Ti₂Pd₂In, (100) film, about 11 Å thick (on the ordered crystal's own axes), with Cu for the outermost Pd; PBEsol; average nearest-neighbor distance: 2.628 angstrom; z_max − z_min of the atomic positions: 9.290 angstrom; first-neighbor distance from a substitutional site to the film's host atoms: 2.580 angstrom
(010) Cs₂PbBrI₃ surface [Immm], 9.3 Å film; HSE06; average nearest-neighbor distance: 3.318 angstrom; slab thickness d between the centres of the outermost atoms: 6.479 angstrom; minimum nearest-neighbour distance: 2.979 angstrom
(110) Sc₂RhZn surface [P4/mmm], 9.1 Å film; r²SCAN; average nearest-neighbor distance: 2.736 angstrom; slab thickness d between the centres of the outermost atoms: 7.001 angstrom; minimum nearest-neighbour distance: 2.631 angstrom
(110) Fr₂Se₃ surface [Cmc2₁], 19.5 Å film; HSE06; average nearest-neighbor distance: 2.874 angstrom; slab thickness d between the centres of the outermost atoms: 18.95 angstrom; minimum nearest-neighbour distance: 2.351 angstrom
(100) WFe₂Ni surface [I4̄m2], 7.2 Å film; r²SCAN; average nearest-neighbor distance: 2.493 angstrom; slab thickness d between the centres of the outermost atoms: 5.726 angstrom; minimum nearest-neighbour distance: 2.437 angstrom
(110) NiSn₆Bi surface [C2/m], 10.3 Å film; r²SCAN; average nearest-neighbor distance: 2.644 angstrom; slab thickness d between the centres of the outermost atoms: 8.846 angstrom; minimum nearest-neighbour distance: 2.434 angstrom
(112̄0) Cs₂K₂CdP₂ surface [R3̄m], 11.5 Å film; HSE06; average nearest-neighbor distance: 2.960 angstrom; slab thickness d between the centres of the outermost atoms: 9.190 angstrom; minimum nearest-neighbour distance: 2.403 angstrom
(100) SrScAs surface [I4/mmm], 8.7 Å film; r²SCAN; average nearest-neighbor distance: 2.950 angstrom; slab thickness d between the centres of the outermost atoms: 7.325 angstrom; minimum nearest-neighbour distance: 2.789 angstrom